Computed values

Calculations on YScO3 (yttrium scandium oxide) in #10 with rSCAN (remark: doubtful: it includes the strain energy of another functional's geometry) yield a formation energy of -3.81 eV per atom.

With DFT (PBE), we obtain for Ta2NbN3 (tantalum niobium nitride) in #189 a formation energy of -1.16 eV per atom.

With DFT (PBE), we obtain for cubic VPbO3 in #221 (spins ferromagnetic) a formation energy of -1.88 eV per atom.

With TPSS, we obtain for intermetallic RuIr in #221 a formation energy of 0.60 eV per atom.

With r2SCAN+D3(BJ), we obtain for NbZrHfVO8 in #82 a formation energy of -3.27 eV per atom.

With SevenNet-l3i5 (machine-learned potential), we obtain for MoNbN2Br2 in #187 (remark: doubtful: it includes the strain energy of another functional's geometry) a formation energy of 0.08 eV per atom.

Calculations on GaAl3N4 in Pmc21 (Pmc21 order with 33% unlike pairs) with DFT (PBE) yield a formation energy of -1.17 eV per atom.

With PBE+D3(BJ), we obtain for Te3Cl2 in #14 a formation energy of -0.35 eV per atom. When Te3Cl2 (P21/c) is measured, the formation enthalpy is -154 kJ/mol (298 K, e.m.f. of galvanic cells).

Calculations on ordered Sn0.25Ge0.25Si0.5P in #82 with DFT (r2SCAN) (remark: doubtful: it includes the strain energy of another functional's geometry) yield a formation energy of 0.12 eV per atom.

Calculations on Ga3As2Sb in #119 with SevenNet-l3i5 (machine-learned potential) yield a formation energy of -0.26 eV per atom.

With DFT (PBEsol), we obtain for GaIn2PAs2 in #156 a formation energy of -0.23 eV per atom.

Calculations on InAlNSb in R3m with revPBE+D3 (remark: doubtful: it includes the strain energy of another functional's geometry) yield a formation energy of 0.02 eV per atom.

Calculations on HfTiCN in #8 with rev-vdW-DF2 (remark: doubtful: it includes the strain energy of another functional's geometry) yield a formation energy of -1.48 eV per atom.

With DFT (PBE), we obtain for VNi15Si4 in P4/mmm a formation energy of -0.41 eV per atom.

With revPBE, we obtain for Ta2NbWC4 (tantalum niobium tungsten carbide) in #160 (remark: doubtful: it includes the strain energy of another functional's geometry) a formation energy of -0.44 eV per atom.

Calculations on Y3GaN4 in Pm-3m with MACE-MPA-0 (machine-learned potential) yield a formation energy of -1.17 eV per atom.

Calculations on ordered SrZr0.5Ti0.5O3 in #123 with DFT (PBEsol) yield a formation energy of -3.27 eV per atom.

Calculations on V10Pb3Si3 (vanadium lead silicide) in #189 with SevenNet-0 (machine-learned potential) yield a formation energy of 0.12 eV per atom.

With DFT (PBEsol), we obtain for LaYAl2O6 (lanthanum yttrium aluminum oxide) in #164 a formation energy of -3.25 eV per atom.

Calculations on ZrS2 in Fm-3m with DFT (PBEsol) yield a formation energy of -1.34 eV per atom. Measurements on ZrS2 (trigonal, P-3m1) find a formation enthalpy of -569 kJ/mol.

Calculations on PtCuSn2 in P-3m1 with PET-OMat-S (machine-learned potential) yield a formation energy of -0.32 eV per atom.

With DFT (LDA), we obtain for LiGa2As2 in Cmmm a formation energy of -0.02 eV per atom.

With PBE+D3(BJ), we obtain for MoTiS3Se in #156 a formation energy of -1.05 eV per atom.

With DFT (PBE), we obtain for RbBiO2 (rubidium bismuth oxide) in #166 a formation energy of -1.23 eV per atom.

With PET-OMat-S (machine-learned potential), we obtain for HfMoVC2 in R3m a formation energy of -0.47 eV per atom.

Calculations on intermetallic Nd2Co15Ga2 in #166 with DFT (PBE) yield a formation energy of -0.08 eV per atom.

Calculations on Zn3HgS4 in P3m1 with PET-OMat-S (machine-learned potential) yield a formation energy of -0.62 eV per atom.

With DFT (r2SCAN), we obtain for ordered ZnHf0.5Zr0.5O3 in #225 a formation energy of -2.10 eV per atom.

Calculations on BiSe (bismuth selenide) in #225 with PET-OMAD-S (machine-learned potential) (remark: doubtful: it includes the strain energy of another functional's geometry) yield a formation energy of -0.20 eV per atom. As measured, BiSe (P-3m1) has a formation enthalpy of -48.1 kJ/mol (298.15 K, direct synthesis calorimetry).

Calculations on Mn5CdTe (manganese cadmium telluride) in #123 with DFT (LDA) (remark: doubtful: it includes the strain energy of another functional's geometry) yield a formation energy of 0.55 eV per atom.

With DFT (LDA), we obtain for ordered Sc0.5In0.5N in #12 (remark: doubtful: it includes the strain energy of another functional's geometry) a formation energy of -1.30 eV per atom.

With DFT (PBEsol), we obtain for SnVGe2 in P-4m2 a formation energy of 0.56 eV per atom.